Simulation summary

Mn<sub>15</sub>NiO<sub>32</sub> (space group R-3m) by r2SCAN+U -> in-plane (ab) electron effective mass 2.9 m0, electron effective mass along c 2.0 m0
SnZnAg<sub>2</sub>TeS<sub>3</sub> (space group Cm) by r2SCAN+rVV10 -> conduction-band effective mass at 8° from the a axis 0.12 m0, electron mass parallel to the b-axis 0.12 m0, conduction-band effective mass at 8° from the normal to the (001) plane 0.18 m0